{"formula": "Ga dangling bond (backed by three As) with added H near the interface of HfO2 on GaAs(110)", "case": "0.9 Å into the GaAs from interface 1, the upper (110) face of GaAs against HfO2", "xc": "r2SCAN meta-GGA", "remark": "one site in one model; a lower structure may be missing; not checked against measurements", "binding energy (positive if bound) relative to interstitial H 6.4 Å into the GaAs (Fermi level at the VBM of GaAs) [eV]": 1.10, "binding energy (positive if bound) relative to interstitial H 6.4 Å into the GaAs (Fermi level at mid-gap of GaAs) [eV]": 1.95, "binding energy (positive if bound) relative to interstitial H 6.4 Å into the GaAs (Fermi level at the CBM of GaAs) [eV]": 2.03}